According to r2SCAN + spin-orbit coupling, free holes in Ba₂Sr(AsO₄)₂ (space group R3̄m) has a Seebeck coefficient α for a doping density of 1e+18/cm³ at 900 K of 840 μV K⁻¹, a Seebeck coefficient α for a doping density of 1e+19/cm³ at 900 K of 642 μV K⁻¹, a Seebeck coefficient α for a doping density of 1e+20/cm³ at 900 K of 443 μV K⁻¹ and a Seebeck coefficient α for a doping density of 1e+21/cm³ at 900 K of 247 μV K⁻¹.